First-principles data

Q: What does HSE06 give for the (110) face of Zn3LaCa2 in P4/mmm (film thickness 10.2 Å)?
A: The density of states within about 0.2 eV of the Fermi level is 0.701 states/eV per atom.

Task: estimate the HSE06 result for an Ag_Rh center in Al4RhSrSi2 in P4/mmm (dopant: Ag, 25%).
Answer: density of states within about 0.4 eV of the Fermi level 0.193 states/eV per atom

Task: estimate the r2SCAN+SOC result for the (010) face of Mo3Zr2Si4 in P2_1/c (film thickness 13.4 Å).
Answer: calculated band gap 0.00 eV

Q: What does r2SCAN give for the (11-20) face of AuEuAs in P6_3/mmc (film thickness 8.8 Å)?
A: The magnetic moment is 2.33 μB/atom.